First-principles data

YSF (yttrium fluorosulfide) (P6_3mc) was studied in r2SCAN+D4, where its position of the strongest infrared absorption line equals 207 cm⁻¹, its IIR of the most intense line equals 730 km/mol per formula unit, its volume-normalised total infrared band strength equals 23.76 km/mol per Å³ and its maximum phonon frequency ω_max at the Gamma point (no NAC) equals 445 cm⁻¹. Within r2SCAN, Cs6LaSc(AsO4)4 (C2/m) (remark: with a line 88% as strong at 747 cm⁻¹) is found to have a position of the strongest infrared absorption line of 807 cm⁻¹.